Computed values

We ran a learned potential, on slabs that it relaxed and DFT didn't on Fe$_{2}$Te in P6$_{3}$/mcm and found that its weighted surface energy ⟨γ⟩ from the Wulff construction (slabs optimised with an ML potential, not with DFT) is 0.65 J m-2, its surface area share of the dominant form in the equilibrium morphology (slabs relaxed by ML potential, not DFT) is 72 %, its Wulff shape flatness (MLIP-relaxed slabs, no DFT relaxation) is 1, its equilibrium morphology elongation (slabs optimised with an ML potential, not with DFT) is 1.94 and its Wulff particle sphericity Ψ (surface slabs relaxed by a machine-learning force field, not DFT) is 0.86.
We ran a learned potential, on slabs that it relaxed and DFT didn't on Pd$_{6}$S in P$\bar{3}$m1 and found that its weighted surface energy ⟨γ⟩ from the Wulff construction (slabs optimised with an ML potential, not with DFT) is 1.16 J m-2, its surface area share of the dominant form in the equilibrium morphology (slabs relaxed by ML potential, not DFT) is 32 %, its Wulff shape flatness (MLIP-relaxed slabs, no DFT relaxation) is 1.55, its equilibrium morphology elongation (slabs optimised with an ML potential, not with DFT) is 1 and its Wulff particle sphericity Ψ (surface slabs relaxed by a machine-learning force field, not DFT) is 0.91.
We ran a learned potential, on slabs that it relaxed and DFT didn't on Sr2RuMoO8 in I-4 and found that its weighted surface energy ⟨γ⟩ from the Wulff construction (slabs optimised with an ML potential, not with DFT) is 0.66 J m-2, its surface area share of the dominant form in the equilibrium morphology (slabs relaxed by ML potential, not DFT) is 54 %, its Wulff shape flatness (MLIP-relaxed slabs, no DFT relaxation) is 1.17, its equilibrium morphology elongation (slabs optimised with an ML potential, not with DFT) is 1 and its Wulff particle sphericity Ψ (surface slabs relaxed by a machine-learning force field, not DFT) is 0.93.
When Sn$_{2}$NbO$_{4}$ in P4$_{2}$/m is calculated with a learned potential, on slabs that it relaxed and DFT didn't, the weighted surface energy ⟨γ⟩ from the Wulff construction (slabs optimised with an ML potential, not with DFT) is 0.70 J m-2, the surface area share of the dominant form in the equilibrium morphology (slabs relaxed by ML potential, not DFT) is 49 %, the Wulff shape flatness (MLIP-relaxed slabs, no DFT relaxation) is 1, the equilibrium morphology elongation (slabs optimised with an ML potential, not with DFT) is 1.62 and the Wulff particle sphericity Ψ (surface slabs relaxed by a machine-learning force field, not DFT) is 0.90.
When Cs3LaIrO6 in R-3c is calculated with a learned potential, on slabs that it relaxed and DFT didn't, the weighted surface energy ⟨γ⟩ from the Wulff construction (slabs optimised with an ML potential, not with DFT) is 0.47 J m-2, the surface area share of the dominant form in the equilibrium morphology (slabs relaxed by ML potential, not DFT) is 68 %, the Wulff shape flatness (MLIP-relaxed slabs, no DFT relaxation) is 1, the equilibrium morphology elongation (slabs optimised with an ML potential, not with DFT) is 2.57 and the Wulff particle sphericity Ψ (surface slabs relaxed by a machine-learning force field, not DFT) is 0.84.
When SrCo$_{2}$Ni$_{3}$ in P6/mmm is calculated with a learned potential, on slabs that it relaxed and DFT didn't, the weighted surface energy ⟨γ⟩ from the Wulff construction (slabs optimised with an ML potential, not with DFT) is 1.62 J m-2, the surface area share of the dominant form in the equilibrium morphology (slabs relaxed by ML potential, not DFT) is 27 %, the Wulff shape flatness (MLIP-relaxed slabs, no DFT relaxation) is 1, the equilibrium morphology elongation (slabs optimised with an ML potential, not with DFT) is 1.14 and the Wulff particle sphericity Ψ (surface slabs relaxed by a machine-learning force field, not DFT) is 0.98.
When Ta3Re in Fm-3m is calculated with a learned potential, on slabs that it relaxed and DFT didn't, the weighted surface energy ⟨γ⟩ from the Wulff construction (slabs optimised with an ML potential, not with DFT) is 3.36 J m-2, the surface area share of the dominant form in the equilibrium morphology (slabs relaxed by ML potential, not DFT) is 65 %, the Wulff shape flatness (MLIP-relaxed slabs, no DFT relaxation) is 1, the equilibrium morphology elongation (slabs optimised with an ML potential, not with DFT) is 1 and the Wulff particle sphericity Ψ (surface slabs relaxed by a machine-learning force field, not DFT) is 0.96.
We ran a learned potential, on slabs that it relaxed and DFT didn't on Bi$_{3}$O$_{4}$Cl in I23 and found that its weighted surface energy ⟨γ⟩ from the Wulff construction (slabs optimised with an ML potential, not with DFT) is 0.44 J m-2, its surface area share of the dominant form in the equilibrium morphology (slabs relaxed by ML potential, not DFT) is 55 %, its Wulff shape flatness (MLIP-relaxed slabs, no DFT relaxation) is 1, its equilibrium morphology elongation (slabs optimised with an ML potential, not with DFT) is 1 and its Wulff particle sphericity Ψ (surface slabs relaxed by a machine-learning force field, not DFT) is 0.93.
We ran a learned potential, on slabs that it relaxed and DFT didn't on La$_{5}$Pb$_{3}$O in I4/mcm (face: (0 0 1)) and found that its weighted surface energy ⟨γ⟩ from the Wulff construction (slabs optimised with an ML potential, not with DFT) is 0.99 J m-2, its surface area share of the dominant form in the equilibrium morphology (slabs relaxed by ML potential, not DFT) is 18 %, its Wulff shape flatness (MLIP-relaxed slabs, no DFT relaxation) is 1, its equilibrium morphology elongation (slabs optimised with an ML potential, not with DFT) is 1.02, its Wulff particle sphericity Ψ (surface slabs relaxed by a machine-learning force field, not DFT) is 0.98 and its area fraction of {001} facets in the Wulff shape (MLIP-relaxed slabs, no DFT relaxation) is 0.00 %.
We ran a learned potential, on slabs that it relaxed and DFT didn't on LaInSb in P4/nmm and found that its weighted surface energy ⟨γ⟩ from the Wulff construction (slabs optimised with an ML potential, not with DFT) is 0.58 J m-2, its surface area share of the dominant form in the equilibrium morphology (slabs relaxed by ML potential, not DFT) is 53 %, its Wulff shape flatness (MLIP-relaxed slabs, no DFT relaxation) is 1.31, its equilibrium morphology elongation (slabs optimised with an ML potential, not with DFT) is 1 and its Wulff particle sphericity Ψ (surface slabs relaxed by a machine-learning force field, not DFT) is 0.83.
We ran a learned potential, on slabs that it relaxed and DFT didn't on Li3Ir8Ge5 in Pm-3m and found that its weighted surface energy ⟨γ⟩ from the Wulff construction (slabs optimised with an ML potential, not with DFT) is 1.83 J m-2, its surface area share of the dominant form in the equilibrium morphology (slabs relaxed by ML potential, not DFT) is 71 %, its Wulff shape flatness (MLIP-relaxed slabs, no DFT relaxation) is 1, its equilibrium morphology elongation (slabs optimised with an ML potential, not with DFT) is 1 and its Wulff particle sphericity Ψ (surface slabs relaxed by a machine-learning force field, not DFT) is 0.95.
We ran a learned potential, on slabs that it relaxed and DFT didn't on Sc$_{3}$C$_{2}$Cl in P6$_{3}$/mmc and found that its weighted surface energy ⟨γ⟩ from the Wulff construction (slabs optimised with an ML potential, not with DFT) is 1.21 J m-2, its surface area share of the dominant form in the equilibrium morphology (slabs relaxed by ML potential, not DFT) is 53 %, its Wulff shape flatness (MLIP-relaxed slabs, no DFT relaxation) is 2.27, its equilibrium morphology elongation (slabs optimised with an ML potential, not with DFT) is 1 and its Wulff particle sphericity Ψ (surface slabs relaxed by a machine-learning force field, not DFT) is 0.80.
When SrCdZn$_{3}$Se$_{5}$ in P2$_{1}$3 (face: (2 1 1)) is calculated with a learned potential, on slabs that it relaxed and DFT didn't, the weighted surface energy ⟨γ⟩ from the Wulff construction (slabs optimised with an ML potential, not with DFT) is 0.53 J m-2, the surface area share of the dominant form in the equilibrium morphology (slabs relaxed by ML potential, not DFT) is 72 %, the Wulff shape flatness (MLIP-relaxed slabs, no DFT relaxation) is 1, the equilibrium morphology elongation (slabs optimised with an ML potential, not with DFT) is 1, the Wulff particle sphericity Ψ (surface slabs relaxed by a machine-learning force field, not DFT) is 0.94 and the area fraction of {211} facets in the Wulff shape (MLIP-relaxed slabs, no DFT relaxation) is 3 %.
We ran a learned potential, on slabs that it relaxed and DFT didn't on LiInF4 in Pbcn and found that its weighted surface energy ⟨γ⟩ from the Wulff construction (slabs optimised with an ML potential, not with DFT) is 0.64 J m-2, its surface area share of the dominant form in the equilibrium morphology (slabs relaxed by ML potential, not DFT) is 29 %, its Wulff shape flatness (MLIP-relaxed slabs, no DFT relaxation) is 1.32, its equilibrium morphology elongation (slabs optimised with an ML potential, not with DFT) is 1.16 and its Wulff particle sphericity Ψ (surface slabs relaxed by a machine-learning force field, not DFT) is 0.91.
We ran a learned potential, on slabs that it relaxed and DFT didn't on LiZr$_{3}$Al$_{2}$N in Fd$\bar{3}$m and found that its weighted surface energy ⟨γ⟩ from the Wulff construction (slabs optimised with an ML potential, not with DFT) is 1.86 J m-2, its surface area share of the dominant form in the equilibrium morphology (slabs relaxed by ML potential, not DFT) is 57 %, its Wulff shape flatness (MLIP-relaxed slabs, no DFT relaxation) is 1, its equilibrium morphology elongation (slabs optimised with an ML potential, not with DFT) is 1 and its Wulff particle sphericity Ψ (surface slabs relaxed by a machine-learning force field, not DFT) is 0.95.
When GaCdCu2O4 in I-42m, no. 121 (face: (0 0 1)) is calculated with a learned potential, on slabs that it relaxed and DFT didn't, the weighted surface energy ⟨γ⟩ from the Wulff construction (slabs optimised with an ML potential, not with DFT) is 0.81 J m-2, the surface area share of the dominant form in the equilibrium morphology (slabs relaxed by ML potential, not DFT) is 37 %, the Wulff shape flatness (MLIP-relaxed slabs, no DFT relaxation) is 1.01, the equilibrium morphology elongation (slabs optimised with an ML potential, not with DFT) is 1, the Wulff particle sphericity Ψ (surface slabs relaxed by a machine-learning force field, not DFT) is 0.94 and the area fraction of {001} facets in the Wulff shape (MLIP-relaxed slabs, no DFT relaxation) is 16 %.
We ran a learned potential, on slabs that it relaxed and DFT didn't on Cr$_{2}$B$_{3}$ in Cmcm and found that its weighted surface energy ⟨γ⟩ from the Wulff construction (slabs optimised with an ML potential, not with DFT) is 2.58 J m-2, its surface area share of the dominant form in the equilibrium morphology (slabs relaxed by ML potential, not DFT) is 66 %, its Wulff shape flatness (MLIP-relaxed slabs, no DFT relaxation) is 1.07, its equilibrium morphology elongation (slabs optimised with an ML potential, not with DFT) is 1.1 and its Wulff particle sphericity Ψ (surface slabs relaxed by a machine-learning force field, not DFT) is 0.89.
When La$_{5}$Ge$_{3}$ in P6$_{3}$/mcm (face: (0 0 1)) is calculated with a learned potential, on slabs that it relaxed and DFT didn't, the weighted surface energy ⟨γ⟩ from the Wulff construction (slabs optimised with an ML potential, not with DFT) is 1.07 J m-2, the surface area share of the dominant form in the equilibrium morphology (slabs relaxed by ML potential, not DFT) is 23 %, the Wulff shape flatness (MLIP-relaxed slabs, no DFT relaxation) is 1.2, the equilibrium morphology elongation (slabs optimised with an ML potential, not with DFT) is 1, the Wulff particle sphericity Ψ (surface slabs relaxed by a machine-learning force field, not DFT) is 0.98 and the area fraction of {001} facets in the Wulff shape (MLIP-relaxed slabs, no DFT relaxation) is 2 %.
We ran a learned potential, on slabs that it relaxed and DFT didn't on KZnF3 in P63/mmc and found that its weighted surface energy ⟨γ⟩ from the Wulff construction (slabs optimised with an ML potential, not with DFT) is 0.61 J m-2, its surface area share of the dominant form in the equilibrium morphology (slabs relaxed by ML potential, not DFT) is 48 %, its Wulff shape flatness (MLIP-relaxed slabs, no DFT relaxation) is 1, its equilibrium morphology elongation (slabs optimised with an ML potential, not with DFT) is 1.22 and its Wulff particle sphericity Ψ (surface slabs relaxed by a machine-learning force field, not DFT) is 0.96.
When NaTiBi in I4/mmm (face: (0 0 1)) is calculated with a learned potential, on slabs that it relaxed and DFT didn't, the weighted surface energy ⟨γ⟩ from the Wulff construction (slabs optimised with an ML potential, not with DFT) is 0.50 J m-2, the surface area share of the dominant form in the equilibrium morphology (slabs relaxed by ML potential, not DFT) is 51 %, the Wulff shape flatness (MLIP-relaxed slabs, no DFT relaxation) is 2.37, the equilibrium morphology elongation (slabs optimised with an ML potential, not with DFT) is 1, the Wulff particle sphericity Ψ (surface slabs relaxed by a machine-learning force field, not DFT) is 0.81 and the area fraction of {001} facets in the Wulff shape (MLIP-relaxed slabs, no DFT relaxation) is 51 %.
When TlMo$_{3}$Te$_{3}$ in P6$_{3}$/m is calculated with a learned potential, on slabs that it relaxed and DFT didn't, the weighted surface energy ⟨γ⟩ from the Wulff construction (slabs optimised with an ML potential, not with DFT) is 0.38 J m-2, the surface area share of the dominant form in the equilibrium morphology (slabs relaxed by ML potential, not DFT) is 83 %, the Wulff shape flatness (MLIP-relaxed slabs, no DFT relaxation) is 1, the equilibrium morphology elongation (slabs optimised with an ML potential, not with DFT) is 3.86 and the Wulff particle sphericity Ψ (surface slabs relaxed by a machine-learning force field, not DFT) is 0.76.
We ran a learned potential, on slabs that it relaxed and DFT didn't on CsKMo$_{3}$O$_{10}$ in Pnma and found that its weighted surface energy ⟨γ⟩ from the Wulff construction (slabs optimised with an ML potential, not with DFT) is 0.31 J m-2, its surface area share of the dominant form in the equilibrium morphology (slabs relaxed by ML potential, not DFT) is 50 %, its Wulff shape flatness (MLIP-relaxed slabs, no DFT relaxation) is 1.09, its equilibrium morphology elongation (slabs optimised with an ML potential, not with DFT) is 1.77 and its Wulff particle sphericity Ψ (surface slabs relaxed by a machine-learning force field, not DFT) is 0.88.
When Na$_{2}$CaSi$_{3}$B$_{3}$ in P6$_{3}$/mcm (face: (0 0 1)) is calculated with a learned potential, on slabs that it relaxed and DFT didn't, the weighted surface energy ⟨γ⟩ from the Wulff construction (slabs optimised with an ML potential, not with DFT) is 1.37 J m-2, the surface area share of the dominant form in the equilibrium morphology (slabs relaxed by ML potential, not DFT) is 28 %, the Wulff shape flatness (MLIP-relaxed slabs, no DFT relaxation) is 1.44, the equilibrium morphology elongation (slabs optimised with an ML potential, not with DFT) is 1, the Wulff particle sphericity Ψ (surface slabs relaxed by a machine-learning force field, not DFT) is 0.94 and the area fraction of {001} facets in the Wulff shape (MLIP-relaxed slabs, no DFT relaxation) is 28 %.
When Dy5Si3O12N in P63/m is calculated with a learned potential, on slabs that it relaxed and DFT didn't, the weighted surface energy ⟨γ⟩ from the Wulff construction (slabs optimised with an ML potential, not with DFT) is 1.29 J m-2, the surface area share of the dominant form in the equilibrium morphology (slabs relaxed by ML potential, not DFT) is 71 %, the Wulff shape flatness (MLIP-relaxed slabs, no DFT relaxation) is 1.54, the equilibrium morphology elongation (slabs optimised with an ML potential, not with DFT) is 1 and the Wulff particle sphericity Ψ (surface slabs relaxed by a machine-learning force field, not DFT) is 0.91.